Calculated properties

We ran RPBE//rev-vdW-DF2 on the reaction BH2OH* → BHOH* + H* on Ru(0001) (remark: not checked against measurements; a bond is so stretched that an adsorbate may be little more than its pieces) and found that its reaction energy relative to isolated adsorbed species, without coadsorbate interactions is -0.32 eV.

We ran ωB97X-D3(BJ) on gaseous SiI4 (name: silicon tetraiodide) and found that its ZPE is 0.119 eV, its lowest harmonic vibrational frequency is 59 1/cm and its highest harmonic frequency ω_max is 448 1/cm.

When monoclinic P21/c HfO2 with 3.12% cation-site Mg doping and 1.56% of O sites vacant for charge compensation (lattice-matched to the polar phase's (111) plane under 0% biaxial strain, own minimum-energy orientation, cation disorder from a single Hf31MgO63 SQS) is calculated with HSE06 on r2SCAN+rVV10 geometries (remark: not checked against measurements; the monoclinic phase is strongly distorted), the theoretical VBM–CBM gap (counting any defect levels) is 5.6 eV.

We ran r2SCAN+rVV10//rev-vdW-DF2 on CN* dissociation to C* and N* on Al3Ti(110) terminated by Al (remark: not checked against measurements) and found that its reaction energy relative to isolated adsorbed species, without coadsorbate interactions is -0.45 eV.

We ran RPBE//rev-vdW-DF2 on Co(CH3)Cl adsorbed on Co(0001) (remark: the same calculation in rev-vdW-DF2 missed its lab check) and found that its E_f (vs. Co(s), CH4(g), HCl(g), H2(g)) is 0.72 eV.

We ran RPBE + harmonic transition-state theory on rescaled r2SCAN geometries and vibrations on a single O atom inserted into amorphous WN (over-barrier hopping only, averaged over simulation cells) (remark: not checked against measurements; the glass itself settled at a site, which makes this unsure; one hop may have a higher saddle; an unconverged hop may be higher; mostly host atoms move at a saddle, so the prefactor is poor; leaves out a cell with no converged saddle; for H in metallic glasses such barriers are mostly above the measured ones; a learned potential made the glass; may be off by several orders of magnitude) and found that its lg(D/(m²·s⁻¹)) at 25 °C is -40.8, its lg(D/(m²·s⁻¹)) at 100 °C is -34.0 and its lg(D/(m²·s⁻¹)) at 400 °C is -21.8.

When an O atom (bonded to 1 Ga and 3 Zn; 2.92 Å from the defect) at an O vacancy (charge 0; the missing O was bonded to 2 Ga and 1 Zn; nearest metals Ga at 1.4 Å, Ga at 1.6 Å, Zn at 1.7 Å, Ga at 3.1 Å and Ga at 3.5 Å) in amorphous InGaZnO_x (In/Ga/Zn molar ratio 1/1/4) is calculated with r2SCAN meta-GGA (remark: such values missed their lab check; a learned potential made the glass), the oxygen-17 quadrupolar coupling C_Q is -2.58 MHz and the EFG tensor asymmetry is 0.35.

When centrosymmetric orthorhombic (Pbcn) HfO2 with Lu dopants on 12.5% and Ta dopants on 12.5% of the metal sites (zero external stress, random alloy modelled by one Hf24Lu4Ta4O64 SQS) is calculated with DFT-LDA (remark: not checked against measurements), the shortest lattice parameter of the pseudocubic cell is 4.886 Å, the bpc (apc ≤ bpc ≤ cpc) is 5.155 Å and the long-axis lattice parameter of the pseudocubic cell is 5.649 Å.

We ran rev-vdW-DF2 on the elementary step CCO* + * → C2* + O* on Mo(110) (remark: this method missed its lab check) and found that its Ea from the adsorbed reactant is 0.53 eV.

We ran ωB97M-V//r2SCAN+rVV10 with a CCSD(T) cluster correction on the reaction O-SiMe3* + H → O-SiMe2(CH2)* + H2 (hydrogen abstraction by a radical; following O-H* + SiMe3(NMe2) → O-SiMe3* + HNMe2; the grafted Si is bonded to one O of the surface) on α-cristobalite SiO2(101) with 4.9 Q3 silanols (single Si-OH) per nm² (cell cross-section 1.63 nm² parallel to the surface) (remark: not checked against measurements) and found that its ΔE_ads before reaction (negative if bound) is 0.01 eV, its E(separated products) − E(separated reactants) is -0.10 eV, its reaction energy from separated reactants to adsorbed products, before desorption is -0.12 eV and its desorption energy E_des (gaseous product) is 0.02 eV.

We ran r2SCAN+rVV10//rev-vdW-DF2 on the elementary step CHOH* + * → HCO* + H* on Pt(111) (remark: the same calculation in rev-vdW-DF2 missed its lab check) and found that its Ea from the adsorbed reactant is 0.32 eV.

When an In atom (bonded to 5 O; 2.70 Å from the defect) at interstitial H (charge +1; as a hydroxyl; nearest metals Zn at 2.4 Å, In at 2.7 Å, In at 2.7 Å, In at 2.7 Å and Ga at 3.4 Å) in amorphous InGaZnO_x (In/Ga/Zn molar ratio 3/1/2) is calculated with r2SCAN meta-GGA (remark: such values missed their lab check, which had only other elements; a learned potential made the glass), the ¹¹⁵In nuclear quadrupole coupling constant (C_Q) is 153 MHz and the EFG tensor asymmetry is 0.38.

We ran scalar-relativistic r2SCAN on a single gas-phase pair of neutral Zn and As atoms (lowest electronic state found, unrestricted calculation) and found that its 2M_S at R = 0.25 Å is 1, its 2M_S at R = 0.3 Å is 1, its 2M_S at R = 0.35 Å is 1, its 2M_S at R = 0.4 Å is 1, its 2M_S at R = 0.45 Å is 5 and its 2M_S at R = 0.5 Å is 1.

We ran B2GP-PLYP-D3(BJ)//ωB97X-D3(BJ) on the reaction Cr(OH)(g) + e⁻ → Cr⁺(g) + OH⁻(g) + e⁻ (remark: not checked against measurements) and found that its Eth (thermochemical, 0 K) is 8.57 eV.

When Si–N bond cleavage by H2O, aided by H2PO4⁻(aq), in the Si(NHSiH3)2(OH)-NHSiH3 cluster model of silicon nitride (associative attack at 1 molar etchant, with 3 more water molecules included explicitly) is calculated with LC-ωPBE-D3(BJ)/SMD//B3LYP-D4 (remark: this method missed its lab check), the Gibbs free energy of the reactant complex relative to the separated reactants at 25 °C is 15.1 kJ mol⁻¹, the relative Gibbs energy of TS1 (Si-O formation, 25 °C, separated reactants taken as zero) is 74.9 kJ mol⁻¹, the Gibbs energy change from the separated reactants to the first intermediate (adduct) at 25 °C is 58.2 kJ mol⁻¹, the relative Gibbs energy of TS2 (hydrogen transfer, 25 °C, separated reactants as zero) is 56.6 kJ mol⁻¹, the G_rel of intermediate 2 (adduct, 25 °C, reference: reactants at infinite separation) is 34.3 kJ mol⁻¹ and the Gibbs free energy of the product complex relative to the separated reactants at 25 °C is -8.6 kJ mol⁻¹.

When a single gas-phase pair of neutral In and Xe atoms (lowest state found, V(r)/(Z_1Z_2e²/4πε_0r)) is calculated with scalar-relativistic r2SCAN (remark: not checked against measurements), the screening function at an interatomic distance of 2.4 Å is 0.000138, the screening function at an interatomic distance of 2.6 Å is 7.42e-05, the screening function at an interatomic distance of 2.8 Å is 3.72e-05, the screening function at an interatomic distance of 3 Å is 1.64e-05, the screening function at an interatomic distance of 3.25 Å is 3.34e-06 and the screening function at an interatomic distance of 3.5 Å is -2.07e-06.

When the perfect 60° dislocation in AlSb [F-43m] (Burgers vector 1/2⟨110⟩, line along ⟨110⟩, glide plane (111), core structure: glide set, with a 5/7 ring and a single period, dipole array with cores 21 Å apart) is calculated with r2SCAN meta-GGA (remark: not checked against measurements; depends a little on where the elastic correction puts the line), the Ec at r0 = b, Al/Sb core average is 0.278 eV/Å.

When dissociative electron capture by gaseous Te(SiH3)2 to form the Te(SiH3)⁻ anion and neutral SiH3 is calculated with ωB97M-V//ωB97X-D3(BJ) (remark: not checked against measurements), the Eth (thermochemical, 0 K) is 0.35 eV.

When the gas-phase reaction MoOCl4 + Si(OCH3)(OSiH3)3 → MoO(OSi(OSiH3)3)Cl3 + CH3Cl (second reactant: a molecular model of a methoxy group; surface modeled: silica) is calculated with transition-state theory with Eckart tunneling on ωB97M-V//ωB97X-D3(BJ) (remark: not checked against measurements), the log10 of the high-pressure-limit rate constant (cm³ molecule⁻¹ s⁻¹) at 100 °C is -42.3, the log10 of the high-pressure-limit rate constant (cm³ molecule⁻¹ s⁻¹) at 200 °C is -36.9, the log10 of the high-pressure-limit rate constant (cm³ molecule⁻¹ s⁻¹) at 300 °C is -33.2 and the log10 of the high-pressure-limit rate constant (cm³ molecule⁻¹ s⁻¹) at 400 °C is -30.6.

When bismuth-doped Hf0.5Zr0.5O2 in the polar Pca2_1 phase, Bi on 12.5% of cation sites with compensating V_O on 3.12% of O sites (zero external stress, random alloy modelled by one Hf14Zr14Bi4O62 SQS) is calculated with r2SCAN+rVV10, the V/N_cation is 34.71 Å3 and the average anion off-centring along the polar direction, relative to the fluorite sites is 0.250 Å.

When Zn on Si's site in β-Si3N4 [P63/m] (net spin 2 μB at charge 0 and 1 μB at charge -1) is calculated with HSE06 + one-dimensional multiphonon theory (remark: from an extrapolated curve; near or past the s-wave limit, so it only shows fast capture; such values missed their lab check badly, and real capture can be far faster), the direct multiphonon hole capture cross-section at 300 K, charge state -1 is 2.7e-12 cm², the direct multiphonon hole capture cross-section at 150 K, charge state -1 is 5.4e-12 cm², the direct multiphonon hole capture cross-section at 450 K, charge state -1 is 1.7e-12 cm², the nonradiative hole capture coefficient at 300 K, direct multiphonon emission, for a centre initially in charge state -1 is 3.1e-05 cm³/s and the apparent activation energy Eσ for hole capture at charge -1, from the cross-section near 300 K is -0.03 eV.

We ran r2SCAN+rVV10 on anatase TiO2(001) bearing 4.7 terminal OH groups per nm², after uptake of 4.7 HF per nm² (simulation cell with a 1.28 nm² cross-section parallel to the surface) (remark: a rebuilt layer, which a real surface needn't reach; from a provisional projection) and found that its mean F-Ti ICOHP for added F bonded to 1 Ti is -5.16 eV and its average covalent bond order ICOBI between F and Ti for newly added F bonded to 1 Ti is 0.71.

When the S(C) defect in cubic diamond (carbon) (global-minimum configuration found for each charge state) is calculated with HSE06 hybrid DFT, the (2+/1+) defect level above the top of the valence band is 2.47 eV, the dε(+2/+1)/dP, referenced to the VBM is 3 meV/GPa and the pressure coefficient of EC − ε(+2/+1) is 3 meV/GPa.

We ran rev-vdW-DF2 on Ni(cyclo[CCHCHCHCH]) on the Ni(111) surface and found that its adsorbate net charge from Bader charge analysis is -0.31 e, its ΔΦ upon adsorption (1 adsorbate per 0.85 nm²) is -0.94 eV and its highest harmonic vibrational frequency of the adsorbate is 3094 1/cm.